DFT results

| crystal | symmetry | system | method | remark | isotropic hyperfine coupling constant of ⁶⁷Zn [MHz] | ⁶⁷Zn dipolar hyperfine coupling T (A∥ = a_iso + 2T) [MHz] |
|---|---|---|---|---|---|---|
| B4 ZnO | - | silver–nitrogen complex (AgZn–NO), charge +2, spin 1, about Cs symmetry, nucleus: Zn with 4 O at 1.92 to 2.11 Å, 2.89 Å from the atom with the most spin, mean of 2 alike | PBEsol on HSE06 geometries | the isotropic part lacks core polarization | 7.41 | 1.39 |
| bixbyite In2O3 | Ia-3, no. 206 | zinc–zinc complex (ZnIn–ZnIn), charge -1, spin 1/2, on the In site with 6 O at a mean 2.18 Å and the In site with 6 O at a mean 2.19 Å, about C1 symmetry, nucleus: Zn with 5 O at 2.05 to 2.16 Å, part of the defect, 2.58 Å from the atom with the most spin | HSE06 hybrid DFT | this charge is never the stable one; the isotropic part lacks core polarization | -14.4 | 1.25 |